First-principles data

1. CF2 adsorbed on bare cubic TaN(100), distorted, coverage 0.65 per nm², intact: r2SCAN+rVV10 (remark: the thin slab distorts; the surface is metastable, as it has a lower form; at best metastable, as a reacted form is lower in r2SCAN+rVV10) shortest bond from adsorbate C to surface Ta 2.25 Å, largest change in C-F bond length on adsorption 0.089 Å
2. CF2 on clean Ta(110), non-dissociative adsorption, θ = 0.81 nm⁻²: rev-vdW-DF2 (remark: at best metastable, as a reacted form is lower in r2SCAN+rVV10) shortest bond from adsorbate C to surface Ta 2.10 Å